compound; symmetry; system; method; remark; substitution energy E_sub [eV]
TiTa₂NbC₄; R3m; Mg(Ti), 1 out of 4; GGA-PBE; -; 3.01
InSbSeTe₂; R3m; I(Te) (6-fold site), 1 out of 14; r²SCAN+D3(BJ); -; -0.27
Si₂CGe; Cm; Bi(Ge) (site 3 of 4), 1 out of 8; GGA-PBE; -; 1.89
cubic SnP; -; Al(Sn), 1 out of 16; GGA-PBEsol; -; -0.39
ordered Ga₀.₅Al₀.₅BN₂; Cm; In(Ga), 1 out of 4; PBE+D3(BJ); doubtful: it includes the strain energy of another functional's geometry; 3.16
InGa3O6; R3; Sc substituting for In, 1 in 4; MACE-MPA-0 (machine-learned potential); -; -4.80
chalcopyrite CuInSe₂; I4̄2d; Cd(In), 1 out of 8; GGA-PBEsol; -; 0.24
CdI2-type PtSe₂; -; Bi(Se), 1 out of 18; optB88-vdW; doubtful: it includes the strain energy of another functional's geometry; 0.23
ordered In₀.₅Al₀.₅N; P3m1; Si(N) (next to 3 Al and 1 In), 1 out of 18; GGA-PBEsol; -; 4.70
In4P2AsSb; P1; Te substituting for Sb, 1 in 4; GGA-PBEsol; doubtful; -0.06
Ge3Si7; Cm; P substituting for Si (site 6 of 7), 1 in 21; DFT-LDA; -; 0.20
Ti₂NbCN₂; P3m1; B(C), 1 out of 4; GGA-PBE; -; 0.62
ordered Cd₀.₇₅Hg₀.₂₅Se₀.₂₅Te₀.₇₅; R3m; P(Se), 1 out of 4; GGA-PBEsol; doubtful: it includes the strain energy of another functional's geometry; 1.58
ordered Sn₀.₂₅Ge₀.₇₅S₀.₂₅Se₀.₇₅; Pm; As(Se) (next to 2 Ge and 1 Sn), 1 out of 12; rVV10; -; 1.36
GeSi₂; P3m1; As(Si) (site 1 of 8), 1 out of 32; GGA-PBEsol; -; 0.42
In₂YAlN₄; Pm; Cd(Y), 1 out of 4; GGA-PBE; doubtful: it includes the strain energy of another functional's geometry; 5.02